Computed values

r2SCAN predicts that orthorhombic Pb2MnNpS5 [Cmc2_1] has a mean Bader basin volume V_Bader of Pb of 25.0 Å³, a mean Bader basin volume V_Bader of Mn of 13.0 Å³, a mean Bader basin volume V_Bader of Np of 19.1 Å³ and a mean Bader basin volume V_Bader of S of 28.2 Å³. r2SCAN gives MoNi4Pd [F-43m] a perceptual lightness L* of 86, an a* of 4, a CIELAB b* (+ yellow, − blue) of 5 and a CIELAB chroma C* of 6. r2SCAN + spin-orbit coupling gives rhombohedral Ga3VO7 [R3m] an energy separation of the spin-split valence bands of 0.00 meV and a conduction-electron spin splitting of 0.00 meV. r2SCAN+U shifted to the HSE06 gap gives rhombohedral CuCo5O8 [R-3m] a calculated E_onset − Eg of 0.25 eV, an energy at which direct absorption first reaches 10 per micrometre of 2.41 eV, a direct absorption coefficient at 589 nm of 0.00 per μm and an ideal solar cell efficiency for a 0.5 μm thick absorber with direct absorption only of 16.5 %.